Computed values

Crystal & Space group & Case & Theory & Remark & Formation energy [eV/atom] \\
\hline
Bi2O2BrI & P4mm & sheet, 1 layer & r²SCAN+D3(BJ) & - & -1.2 \\
Ge3Se2Te & P21/m & - & vdW-DF2 & doubtful: it includes the strain energy of another functional's geometry & -0.1 \\
Sn5SiGe4 & Cm, no. 8 & - & SevenNet-0 (machine-learned potential) & - & 0.1 \\
Sc2FePt & P4/mmm, no. 123 & - & r²SCAN & - & -0.6 \\